DFT results

Crystal  Space group  Method  Total magnetic moment per atom [μB per atom]
Ga2Se3  P6_1, hexagonal  r2SCAN  0.00
Zr9W4B  P6_3/mmc, hexagonal  r2SCAN  0.00